Simulation summary

When CrVO3 (No. 148) is calculated with r²SCAN+U, the electron density-of-states effective mass is 6.3 m_e, the Nc at room temperature is 4e+20 cm^-3, the energy separation to the next conduction band of the same spin is 0.22 eV, the hole effective mass is 20 m_e, the valence-band density-of-states effective mass is 20 m_e and the VB effective density of states at room temperature is 2.2e+21 cm^-3.
We ran r²SCAN+rVV10 on C8H12O4S (No. 4) and found that its electron density-of-states effective mass is 6.2 m_e, its Nc at room temperature is 3.9e+20 cm^-3, its splitting between the lowest and second-lowest conduction bands is 0.00 eV, its hole effective mass is 9.1 m_e, its valence-band density-of-states effective mass is 8.1 m_e and its VB effective density of states at room temperature is 5.8e+20 cm^-3.
When RbLaGe2Cl8 (No. 2) is calculated with r²SCAN+rVV10, the electron density-of-states effective mass is 4.1 m_e, the Nc at room temperature is 2.1e+20 cm^-3, the splitting between the lowest and second-lowest conduction bands is 0.07 eV, the hole effective mass is 3.6 m_e, the valence-band density-of-states effective mass is 4.4 m_e and the VB effective density of states at room temperature is 2.3e+20 cm^-3.
When lanthanum indate (No. 11) is calculated with r2SCAN meta-GGA, the electron density-of-states effective mass is 0.48 m_e, the Nc at room temperature is 8.3e+18 cm^-3, the splitting between the lowest and second-lowest conduction bands is 1.99 eV, the hole effective mass is 2.4 m_e, the valence-band density-of-states effective mass is 6.2 m_e and the VB effective density of states at room temperature is 3.9e+20 cm^-3.
When francium oxide (No. 166) is calculated with r²SCAN+rVV10, the electron density-of-states effective mass is 0.26 m_e, the Nc at room temperature is 3.3e+18 cm^-3, the splitting between the lowest and second-lowest conduction bands is 2.52 eV, the hole effective mass is 2.6 m_e, the valence-band density-of-states effective mass is 5.6 m_e and the VB effective density of states at room temperature is 3.3e+20 cm^-3.
When SrCo(CO3)2 (No. 2) is calculated with r²SCAN+U, the electron density-of-states effective mass is 20 m_e, the Nc at room temperature is 2.2e+21 cm^-3, the energy separation to the next conduction band of the same spin is 0.75 eV, the hole effective mass is 4.0 m_e, the valence-band density-of-states effective mass is 4.2 m_e and the VB effective density of states at room temperature is 2.2e+20 cm^-3.
When BaSiN2 (Pnma) is calculated with r2SCAN meta-GGA, the electron density-of-states effective mass is 1.7 m_e, the Nc at room temperature is 5.4e+19 cm^-3, the splitting between the lowest and second-lowest conduction bands is 0.43 eV, the hole effective mass is 0.75 m_e, the valence-band density-of-states effective mass is 2.8 m_e and the VB effective density of states at room temperature is 1.2e+20 cm^-3.
When Ba5Sb2O2 (No. 123) is calculated with r²SCAN+rVV10, the electron density-of-states effective mass is 0.30 m_e, the Nc at room temperature is 4.1e+18 cm^-3, the splitting between the lowest and second-lowest conduction bands is 0.54 eV, the hole effective mass is 0.34 m_e, the valence-band density-of-states effective mass is 0.58 m_e and the VB effective density of states at room temperature is 1.1e+19 cm^-3.
When MgSn2O3 (No. 62) is calculated with r2SCAN meta-GGA, the electron density-of-states effective mass is 0.67 m_e, the Nc at room temperature is 1.4e+19 cm^-3, the splitting between the lowest and second-lowest conduction bands is 0.00 eV, the hole effective mass is 0.66 m_e, the valence-band density-of-states effective mass is 1.3 m_e and the VB effective density of states at room temperature is 3.6e+19 cm^-3.
When Ca2AgCoN2 (No. 47) is calculated with r2SCAN meta-GGA, the electron density-of-states effective mass is 1.5 m_e, the Nc at room temperature is 4.7e+19 cm^-3, the energy separation to the next conduction band of the same spin is 0.16 eV, the hole effective mass is 0.38 m_e, the valence-band density-of-states effective mass is 0.38 m_e and the VB effective density of states at room temperature is 6e+18 cm^-3.
When C14H12BrClOS (P1) is calculated with r²SCAN+rVV10, the electron density-of-states effective mass is 7.8 m_e, the Nc at room temperature is 5.5e+20 cm^-3, the splitting between the lowest and second-lowest conduction bands is 0.17 eV, the hole effective mass is 16 m_e, the valence-band density-of-states effective mass is 9.7 m_e and the VB effective density of states at room temperature is 7.6e+20 cm^-3.
We ran r²SCAN+U on MnSb2O6Te (No. 15) and found that its electron density-of-states effective mass is 1.8 m_e, its Nc at room temperature is 6.2e+19 cm^-3, its energy separation to the next conduction band of the same spin is 0.00 eV, its hole effective mass is 16 m_e, its valence-band density-of-states effective mass is 15 m_e and its VB effective density of states at room temperature is 1.5e+21 cm^-3.